Formula & Symmetry & Theory & Theoretical VBM–CBM gap [eV] \\
\hline
Sc4B3Bi & P-6m2 & r²SCAN & 0.0 \\
Na2BaSiO4 & P213 & HSE & 5.8 \\